DFT results

Task: estimate the HSE12s result for Hg2SnGeAs2P2 (C2) (remark: doubtful: it includes the strain energy of another functional's geometry).
Answer: enthalpy of mixing ΔH_mix from the I-4 end members Hg2SnGeAs4 and Hg2SnGeP4 8.504 meV per atom